{"compound": "In5NP2As2", "space_group": "R3m, rhombohedral", "system": "under 3 GPa pressure", "method": "PBEsol", "volume [A^3/atom]": 23.4}
{"compound": "intermetallic WPtAu", "space_group": "P4/nmm, tetragonal", "method": "r2SCAN", "volume [A^3/atom]": 16.2}
{"compound": "BaCuO2", "space_group": "Cmcm", "method": "r2SCAN+D3(BJ)", "volume [A^3/atom]": 16.0}
{"compound": "intermetallic Ca2Pt5AuAl4", "space_group": "Cmmm, orthorhombic", "system": "-0.75% uniaxial strain parallel to [001]", "method": "PBEsol", "volume [A^3/atom]": 17.6}